Compound; System; Functional; Remark; Trap energy ET − EV for the +2/0 transition, with respect to the Al0.25Ga0.75N valence band [eV]
silicon dangling bond bonded to three N with P substituted for the silicon atom, near the interface of Si3N4 on the polar faces of Al0.25Ga0.75N; Al0.25Ga0.75N(000-1)/a-Si3N4, N face, interface 2, distance 5.1 Å into a-Si3N4; hybrid DFT (HSE06); "one site in one model; the defect moves or rebonds away from this site; this method missed its lab check"; 1.30